Computed values

ScNiPt4Ga2 (P4/mmm) was studied in r2SCAN, where its sizes of spin moments (with spin-orbit coupling, Ni) equals 0.09 μB and its net spin moment (with spin-orbit coupling) equals 0.09 μB per formula unit. Within HSE06, AgPaCl6 (No. 12) is found to have a computed band gap of 2.98 eV.